* rock salt magnesium oxide, N incorporated on the O sublattice paired with Ga incorporated on the Mg sublattice, charge +1, spin 1/2, about C2v symmetry, nucleus: Mg with 5 O at 2.04 to 2.13 Å and 1 N at 2.17 Å, 2.17 Å from the atom with the most spin, mean of 4 alike: r²SCAN on HSE06 geometries (remark: the isotropic part lacks core polarization) ²⁵Mg Fermi contact term a_iso 0.15 MHz, anisotropic ²⁵Mg hyperfine coupling constant b (A∥ = a + 2b) -0.98 MHz